| Compound | System | Method | Remark | Ground-state Bader charge of Zr [e] | Atoms-in-molecules (AIM) charge on Zr with the core vacancy present and its charge counted [e] | Bader electrons gained by the adsorbate upon core-hole creation (overestimates the charge transfer) |
|---|---|---|---|---|---|---|
| hydroxylated monoclinic ZrO2 (-111) facet with 4.5 μ-OH groups per nm² | Zr atom (in C7H10NZr; bonded to N and 6 C, and to 2 O of the surface) of the adsorbed product of the step O-Zr(C5H5)(NMe2)2* → O-Zr(C5H5)(NMeCH2)* + HNMe2 (earlier: ZrCp(NMe2)3 binds at O-H and loses NMe2 as HNMe2), areal coverage of 0.75 per square nanometer | r2SCAN on r2SCAN+rVV10 geometries | the product may have lower forms | 2.25 | 2.16 | 0.41 |